Computed values

formula  symmetry  system  functional  result
Sc5RuAu4  P4/mmm  Lu_Sc (site 1 of 3), 5% Lu  DFT (r2SCAN)  a 3.341 Å; cell length c 16.86 Å; mean distance between the dopant and its 8 nearest neighbours 2.980 Å; ΔV/V (per-atom volumes) 0.488 %
In6GaP3As4  R3m  Si_As (site 4 of 4), 1 in 16  DFT (r2SCAN)  a 4.205 Å; cell length c 72.52 Å; mean distance between the dopant and its 4 nearest neighbours 2.567 Å; ΔV/V (per-atom volumes) -0.137 %
6H-BaRuO3  P63/mmc  H substituting for O (site 1 of 2), 1 in 18  DFT (r2SCAN)  a 5.707 Å; cell length c 14.01 Å; mean distance between the dopant and its 2 nearest neighbours 1.815 Å; ΔV/V (per-atom volumes) -0.223 %
YNpSb2  P4/mmm  La_Np, 1 in 8  DFT-PBEsol  a 4.343 Å; cell length c 6.124 Å; mean distance between the dopant and its 6 nearest neighbours 3.133 Å; ΔV/V (per-atom volumes) 1.195 %
LaSc2Zn  P4/mmm  -  DFT (r2SCAN)  a 3.375 Å; cell length c 8.686 Å
Sn3PO4F3  P1  S_O (1-fold site), 1 in 12  hybrid DFT (HSE06)  a 12.40 Å; cell length c 4.901 Å; average distance from the dopant site to its nearest neighbor 2.058 Å; ΔV/V (per-atom volumes) 5.981 %
Rh2Ni2AsP  P4mm  Co_As, 1 in 4  DFT (r2SCAN)  a 3.514 Å; cell length c 6.028 Å; mean distance between the dopant and its 9 nearest neighbours 2.477 Å; ΔV/V (per-atom volumes) -0.567 %
Ag5ZnP  P4/mmm  -  DFT (r2SCAN)  a 4.273 Å; cell length c 6.701 Å; mass per unit volume 8.625 g/cm3; average nearest-neighbour interatomic distance 2.672 Å; average distance d_avg from P to the 8 nearest atoms 2.610 Å
Ca2HfPbO6  P2_1/c  N_O (site 1 of 3), 1 in 24  DFT (r2SCAN)  a 5.623 Å; lattice parameter b 5.836 Å; cell length c 9.804 Å; mean distance between the dopant and its 3 nearest neighbours 2.247 Å; ΔV/V (per-atom volumes) 0.563 %
TiRh3  P63/mmc  -  DFT (r2SCAN)  a 5.461 Å; cell length c 4.333 Å
Mg3HgTe4  P-43m  Se substituting for Te, 1 in 16  DFT (r2SCAN)  a 6.460 Å; mean distance between the dopant and its 4 nearest neighbours 2.644 Å; ΔV/V (per-atom volumes) -1.423 %
Ca4PbTe5  I4/mmm  -  hybrid DFT (HSE06)  a 4.534 Å; cell length c 32.09 Å; mass per unit volume 5.062 g/cm3; average nearest-neighbour interatomic distance 3.192 Å; shortest interatomic distance 3.180 Å